Crystal  Space group  Functional  Lowest optical phonon at the zone centre (negative if imaginary) [cm⁻¹]  Mean electronic relative permittivity  Onset of strong absorption (10 per μm) [eV]  Reflectance at 589 nm [%]  Refractive index at 589 nm  Extinction coefficient at 589 nm
yttrium orthoborate (YBO3)  R-3c  DFT (PBEsol)  104.0  3.440  6.105  9.755  1.908  0.000